Simulation summary

compound; space group; case; theory; result; experiment
tetragonal Sc2CoZn; P4/mmm; -; DFT (r2SCAN); ΔH_f -0.38 eV/atom; -
CuGa2AsTe2; I-4m2; -; r2SCAN+rVV10; "elastic shear modulus 33 GPa; tensile modulus 84 GPa"; -
trigonal SrAlIO6(11-24) slab; P-31c; -; DFT (r2SCAN); γ_surf 1.14 J/m2; -
Li8PtO6; R-3; -; hybrid DFT (HSE06); "calculated min. direct gap 4.02 eV; bandgap calculated with spin–orbit coupling (SOC) 4.01 eV"; -
α-aluminum oxide; -; -; the RPA on formation and cohesion (on r2SCAN's orbitals); "E_coh (RPA) 6.17 eV/atom; RPA energy of formation ΔE_f -3.41 eV/atom"; cohesive energy = 3052 kJ/mol, or 6.326 eV per atom (α, 0 K, from formation enthalpies), formation enthalpy = -1669.8 kJ/mol, or -3.4613 eV/atom (α, 298 K)
tetragonal zircon BiVO4; I41/amd; (101) surface; DFT (r2SCAN); γ_surf 0.46 J/m2; -
Mn2FeSi; F-43m; (100) surface; DFT (r2SCAN); γ_surf 2.13 J/m2; -
MgZn3Se4; I-42m; -; hybrid DFT (HSE06); calculated min. direct gap 2.68 eV; -
orthorhombic KGe2N3(110) slab; Cmc21; -; DFT (r2SCAN); γ_surf 0.91 J/m2; -
NiFeO(PO4); Pnma; -; DFT (r2SCAN); ΔH_f -1.93 eV/atom; -
cotunnite-type barium bromochloride; -; -; r2SCAN+rVV10; "elastic shear modulus 7 GPa; tensile modulus 20 GPa"; -
cubic RhZn7; Fm-3m; -; DFT (r2SCAN); compression modulus 124 GPa; -